Computed values

We ran hybrid DFT (HSE06) on beryllium replacing palladium (Be_Pd) in δ-Al3Pd2 (1 in 18) and found that its mean density of states in a window of roughly ±0.4 eV centred on EF is 0.196 states/eV per atom.
We ran DFT (r2SCAN) on Ta3Nb5N8 (space group P-6m2) and found that its mean density of states in a window of roughly ±0.4 eV centred on EF is 0.181 states/eV per atom.
We ran WC on a slab cut parallel to the (010) plane of ferrous pyrophosphate (about 12 Å thick, with Sn for the outermost Fe) and found that its maximum local spin moment is 3.524 μB.
When vanadium replacing silver in silver indium selenide (space group R-3m, no. 166) (1 in 7) is calculated with DFT (r2SCAN) (remark: doubtful: the moment doesn't fit the electron count, so bands are partly filled on this k-mesh), the net spin magnetisation per cell is 2.912 μB and the maximum local spin moment is 2.646 μB.
We ran DFT (LDA) on the (11-20) SrLi2Se2 surface (space group P-3m1, no. 164) (10.7 Å film) (remark: doubtful: it includes the strain energy of another functional's geometry) and found that its surface formation energy is 0.7 J/m2.
When a neutral aluminum antisite on the platinum site (Al_Pt) in Al4NiPtCo2 (space group R-3m, no. 166) (32-atom cell) is calculated with DFT-PBEsol, the mean density of states in a window of roughly ±0.4 eV centred on EF is 0.575 states/eV per atom, the electron spin polarization in an energy window around EF is -3.86 % and the maximum local spin moment is 0.220 μB.
We ran DFT-PBEsol on GaNiCoHf (space group F-43m, no. 216) and found that its cell volume per atom is 13 Å³ per atom.
When Cd2Mg2Te3S (space group Cm, no. 8) is calculated with DFT (r2SCAN), the transverse wave speed cT in a polycrystalline solid is 1.820 km s⁻¹ and the Debye temperature from elastic wave velocities is 192.7 K.